formula & case & functional & mean bond length from Ga to Br [Å] & mean bond length from Ga to water [Å] & number of hydrogen bonds donated to the outer waters & number of hydrogen bonds accepted from the outer waters \\
\hline
[GaBr(H$_2$O)$_5$]2+ in water & octahedral, singlet & B3LYP-D4/C-PCM with 12 explicit outer waters & 2.459 & 2.022 & 9 & 1 \\